First-principles data

Ag self-diffusion along the Σ17 (410)[001] symmetric tilt grain boundary in fcc Ag
functional: RPBE
remark: the same calculation in r2SCAN missed its lab check; may depend on the cell's width
Em^SIA along [1-40] for Ag: 0.66 eV